DFT results

monoclinic Mg1 S4 Sc2 (space group C2/m) | r2SCAN | D_calc 2.98 g/cm³ | cohesive energy 5.05 eV/atom
tetragonal Mg1 Te1 Ti1 (space group I4/mmm) | r2SCAN+rVV10 | D_calc 4.84 g/cm³ | E_hull (compound itself excluded from the hull) 339 meV per atom | cohesive energy 3.43 eV/atom | N(E_F) 0.54 per eV per atom